At the DFT-LDA level, K2YBiS4 (No. 10) (uniaxially strained by +2.25% along [100]) shows a lowest optical phonon at the zone centre (negative if imaginary) of 65.27 cm⁻¹. According to r²SCAN, Ga2Al3P5 (No. 8) has a lowest optical phonon at the zone centre (negative if imaginary) of 98.10 cm⁻¹, a mean electronic relative permittivity of 8.098 and a long-wavelength refractive index (mean over directions) of 2.846. According to HSE, CrGe (No. 198) (remark: doubtful) has a lowest optical phonon at the zone centre (negative if imaginary) of -42.96 cm⁻¹. According to r²SCAN, Sr4SnTe5 (No. 139) ([001] axis strained by +1.5%, remaining dimensions unchanged) has a lowest optical phonon at the zone centre (negative if imaginary) of -76.35 cm⁻¹. According to GGA-PBEsol, YGaAl3N5 (No. 44) (biaxial ε∥ = +1.5%, (100) plane) has a lowest optical phonon at the zone centre (negative if imaginary) of 83.17 cm⁻¹, a mean electronic relative permittivity of 5.748 and a long-wavelength refractive index (mean over directions) of 2.397. According to GGA-PBEsol, SnSi6C7 (I-4m2) has a lowest optical phonon at the zone centre (negative if imaginary) of 116.6 cm⁻¹. At the HSE level, hcp Co (No. 194) (remark: doubtful: it relaxed to a cell whose proportions differ from the given one's by over 8%) shows a lowest optical phonon at the zone centre (negative if imaginary) of 58.60 cm⁻¹. According to DFT-LDA, SrCaNCl (P-3m1) has a lowest optical phonon at the zone centre (negative if imaginary) of 58.51 cm⁻¹. At the HSE level, HfTiN (No. 129) shows a lowest optical phonon at the zone centre (negative if imaginary) of 132.9 cm⁻¹. At the GGA-PBEsol level, Pd2Ag2Al (No. 139) (applied [100]–[001] shear of +1.5%) shows a lowest optical phonon at the zone centre (negative if imaginary) of 85.43 cm⁻¹. According to GGA-PBEsol, Ba4Zr3PbO12 (Im-3m) (-1.6% uniaxial strain along [111]) has a lowest optical phonon at the zone centre (negative if imaginary) of -50.02 cm⁻¹. At the PET-OMAD-S (machine-learned potential) level, CsMgZn3As3 (No. 25) (in the unit cell of CsCdZn3As3) shows a lowest optical phonon at the zone centre (negative if imaginary) of 44.42 cm⁻¹. According to GGA-PBEsol, AlIn3NP3 (No. 8) (applied [100]–[010] shear of +3.6%) has a lowest optical phonon at the zone centre (negative if imaginary) of 51.98 cm⁻¹. According to r²SCAN, V3GaO6 (R3) has a lowest optical phonon at the zone centre (negative if imaginary) of -317.1 cm⁻¹. According to vdW-DF2, ZnN2F2 (No. 12) has a lowest optical phonon at the zone centre (negative if imaginary) of 55.33 cm⁻¹. According to r²SCAN, SnSi2 (I41/amd) (-0.75% biaxial strain in the (001) plane) has a lowest optical phonon at the zone centre (negative if imaginary) of 72.40 cm⁻¹, a mean lattice thermal conductivity at 300 K of 47.17 W/(m K), a lattice thermal conductivity across the c axis at 300 K of 53.85 W/(m K), a lattice thermal conductivity along the c axis at 300 K of 33.82 W/(m K) and a mean lattice thermal conductivity at 300 K with a single isotope of each element of 54.75 W/(m K). At the MACE-MPA-0 (machine-learned potential) level, BaIn2 (No. 74) (biaxial ε∥ = +1.5%, (001) plane) shows a lowest optical phonon at the zone centre (negative if imaginary) of 50.24 cm⁻¹. According to GFN1-xTB (tight binding), Ge4Si (No. 160) has a lowest optical phonon at the zone centre (negative if imaginary) of 39.48 cm⁻¹. At the r²SCAN level, Ba2V2Se2OF2 (I4/mmm) (-1.5% uniaxial strain along [100]) (remark: not the ground state) shows a lowest optical phonon at the zone centre (negative if imaginary) of 70.35 cm⁻¹. At the rVV10 level, Zr3TiSe2Te6 (P2/m) shows a lowest optical phonon at the zone centre (negative if imaginary) of 31.28 cm⁻¹. At the r²SCAN level, Mg2CdZnTe4 (No. 115) (pressure: 1.5 GPa) shows a lowest optical phonon at the zone centre (negative if imaginary) of 32.55 cm⁻¹, a mean electronic relative permittivity of 6.157 and a long-wavelength refractive index (mean over directions) of 2.481. At the SOGGA11 level, Ti3NbIn2 (No. 123) (pressure: 10 GPa) shows a lowest optical phonon at the zone centre (negative if imaginary) of 93.51 cm⁻¹. At the GGA-PBEsol level, Ba2SrAg (No. 123) shows a lowest optical phonon at the zone centre (negative if imaginary) of 47.26 cm⁻¹, a resistivity from phonons at 300 K (in the basal plane) of 38.45 μΩ cm, a resistivity from phonons at 300 K (along c) of 66.59 μΩ cm, an electron-phonon coupling constant λ of 0.253 and an electrons' mean free path at 300 K of 5.989 nm. At the r²SCAN level, Ga7N2P2As3 (No. 160) (biaxial ε∥ = +0.75%, (0001) plane) shows a lowest optical phonon at the zone centre (negative if imaginary) of 39.82 cm⁻¹. According to DFT-LDA, CO2 (R-3c) (at 3 GPa) has a lowest optical phonon at the zone centre (negative if imaginary) of 31.94 cm⁻¹. According to MACE-MPA-0 (machine-learned potential), argutite (GeO2) (applied [001]–[100] shear of +1.8%) has a lowest optical phonon at the zone centre (negative if imaginary) of 159.4 cm⁻¹. At the r²SCAN level, W2TiSiC4 (No. 156) (biaxial ε∥ = -1%, (0001) plane) shows a lowest optical phonon at the zone centre (negative if imaginary) of 66.41 cm⁻¹. At the PET-OMAD-S (machine-learned potential) level, LiHfRhSn (No. 216) shows a lowest optical phonon at the zone centre (negative if imaginary) of 147.2 cm⁻¹, a mean lattice thermal conductivity at 300 K of 11.00 W/(m K) and a mean lattice thermal conductivity at 300 K with a single isotope of each element of 11.38 W/(m K). At the r²SCAN level, CoAuBi3 (No. 11) (biaxial ε∥ = +1%, (001) plane) shows a lowest optical phonon at the zone centre (negative if imaginary) of 27.29 cm⁻¹. According to GGA-PBEsol, KGaSi (P-6m2) has a lowest optical phonon at the zone centre (negative if imaginary) of 90.52 cm⁻¹. At the r²SCAN level, SnGe2Si5 (No. 25) (biaxial ε∥ = -3.6%, (100) plane) shows a lowest optical phonon at the zone centre (negative if imaginary) of 71.32 cm⁻¹. According to GGA-PBEsol, MgZn3S4 (No. 156) (in the unit cell of MgCd3S4) has a lowest optical phonon at the zone centre (negative if imaginary) of 49.95 cm⁻¹.